NiFe (C2/m, No. 12) (+1.6% [001] uniaxial strain, lateral dimensions fixed) was studied in PET-OMat-S (machine-learned potential), where its strain energy equals 2.608 meV per atom and its σ (uniaxial, tension positive) equals 4.609 GPa.

HgFeAl4Se8 (F-43m, No. 216) (+2.25% biaxial strain parallel to (001), zero out-of-plane strain) was studied in PET-OMat-S+D3(BJ) (machine-learned potential), where its strain energy equals 9.860 meV per atom and its mean in-plane stress (negative in compression) equals 3.031 GPa.

Within DFT (PBE), ZnTiBi2 (P3m1) (-1.2% biaxial strain in the (0001) plane) is found to have a strain energy of 1.899 meV per atom and a mean in-plane stress (negative in compression) of -0.721 GPa.

Within PET-OMat-S (machine-learned potential), beta-YPS ((100) in-plane biaxial strain of +0.75%) is found to have a strain energy of 0.909 meV per atom and a mean in-plane stress (negative in compression) of 1.446 GPa.

Within PET-OMat-S+D3(BJ) (machine-learned potential), rock-salt calcium monoselenide (Fm-3m, No. 225) (uniaxially strained by -0.75% along [110]) is found to have a strain energy of 0.361 meV per atom and a σ (uniaxial, tension positive) of -0.608 GPa.

AlB2-type YB2 (P6/mmm) (+0.75% uniaxial strain along [1-100]) was studied in PET-OMAD-S (machine-learned potential), where its strain energy equals 0.561 meV per atom and its σ (uniaxial, tension positive) equals 2.100 GPa.

Within DFT (PBEsol), an atomically thin sheet of W3S5Te (isotropic in-plane strain of +0.75%) is found to have a strain energy of 1.555 meV per atom and a mean in-plane stress (σxx + σyy)/2 (negative in compression) of 1.243 N/m.

L10 PtPd ((001) in-plane biaxial strain of -0.75%) was studied in EAM (force field), where its strain energy equals 1.135 meV per atom and its mean in-plane stress (negative in compression) equals -1.641 GPa.

NaAg2Br2I (P3m1, No. 156) ((11-20) in-plane biaxial strain of +2%) was studied in SevenNet-0 (machine-learned potential), where its strain energy equals 0.419 meV per atom and its mean in-plane stress (negative in compression) equals 0.124 GPa.

PdPt2Ni (Pmmm) (-2.4% uniaxial strain along [010]) was studied in PET-OMat-S (machine-learned potential), where its strain energy equals 2.492 meV per atom and its σ (uniaxial, tension positive) equals -2.198 GPa.

Within PET-OMat-S (machine-learned potential), MoN (P63/mmc) (-1.6% biaxial strain in the (10-10) plane) is found to have a strain energy of 11.48 meV per atom and a mean in-plane stress (negative in compression) of -11.67 GPa.

rock-salt lead monosulfide ((001) in-plane biaxial strain of +0.75%) was studied in optB86b-vdW, where its strain energy equals 1.240 meV per atom and its mean in-plane stress (negative in compression) equals 1.107 GPa.

Ba2TiVS6 (P-3m1, No. 164) (+1.5% [11-20] uniaxial strain, lateral dimensions fixed) was studied in PET-OMAD-S (machine-learned potential), where its strain energy equals 1.220 meV per atom and its σ (uniaxial, tension positive) equals 1.185 GPa.

rutile SnO2 (P42/mnm) (+1.2% biaxial strain in the (110) plane) was studied in PET-MAD-S 1.6 (machine-learned potential), where its strain energy equals 5.409 meV per atom and its mean in-plane stress (negative in compression) equals 5.919 GPa.

Within DFT-LDA, GaAlNP (Pmm2, No. 25) (uniaxially strained by -1% along [100]) (remark: doubtful: it includes the strain energy of another functional's geometry) is found to have a strain energy of -1.746 meV per atom.

BiSi2NbO8 (I-4m2, No. 119) (uniaxially strained by +1.5% along [001]) was studied in PET-OMat-S (machine-learned potential), where its strain energy equals 2.745 meV per atom and its σ (uniaxial, tension positive) equals 4.867 GPa.